{"compound": "VWN2", "space_group": "P-3m1", "method": "DFT-PBEsol", "incompressibility [GPa]": 381}
{"compound": "HfO2", "space_group": "Pa-3", "method": "DFT-PBEsol", "incompressibility [GPa]": 259, "expt.": "HfO2 (PbCl2 type, Pnma): bulk modulus = 340 GPa"}
{"compound": "ordered Nb0.5Ta0.5N", "space_group": "P-6m2", "method": "MACE-MPA-0 (machine-learned potential)", "incompressibility [GPa]": 341}
{"compound": "ordered Ge0.75Si0.25", "space_group": "P-4m2", "method": "vdW-DF", "incompressibility [GPa]": 56}